First-principles data

transition-state theory on ωB97M-V//r2SCAN+rVV10 gives the reaction O-H* + Ru(C6H6)(chd) → O-Ru(C6H6)(chd·H)* (Ru(C6H6)(chd) = (benzene)(1,3-cyclohexadiene)ruthenium) at a full inhibitor layer of bis(dimethylamino)dimethylsilane (bound by SiMe2(NMe2)2 + H* → SiC4H12N* + C2H7N; 2.1 per nm²) on a-SiO2 with an OH site density of 4.1 sites/nm² (in-plane cell area 1.45 nm², pressure of the gas 10 Pa) (remark: not checked against measurements; one patch of a glass that a learned potential made; the slab has a lower form; with estimated vibrations) an Arrhenius Ea of the reaction from the adsorbed state at 250 °C of 2.18 eV, a log10 of the forward rate constant from the adsorbed state (s⁻¹) at 250 °C of -8.5, a log10 kr (reverse reaction, kr in s⁻¹) at 250 °C of 5.7 and a log10 of the forward turnover frequency in s⁻¹ at 250 °C, neglecting the reverse reaction of -14.3.